Calculated properties

Task: estimate the r²SCAN+rVV10 result for a full inhibitor layer of acetic acid (bound by AcOH → C2H3O2* + ½ H2) on bare Pt(111) (1.67 nm² cell, 7.2 molecules per nm²).
Answer: average oxygen–platinum distance for the bonds that attach the adsorbate to the surface 2.10 angstrom, mean Bader charge of the largest adsorbed fragment of a molecule -0.46 e and shift in the slab cell's dipole moment on inhibitor coverage, relative to the uninhibited surface (positive end towards vacuum counted as positive) 2.46 e Å